| formula | case | functional | remark | segregation energy of dysprosium relative to the middle of the film, negative if favourable [eV per Dy] |
|---|---|---|---|---|
| unsupported (-111) nanosheet comprising 6 cationic layers of m-Hf0.5Zr0.5O2 (P21/c) | Hf and Zr in alternate planes, bare, doped with 2 Dy for Hf and 1 O vacancy per 44 Å² cell, dopants in the second cation layer | PBEsol on r2SCAN+rVV10 geometries | the same calculation in r2SCAN+rVV10 missed its lab check; includes a move of the O vacancy to the surface | -0.486 |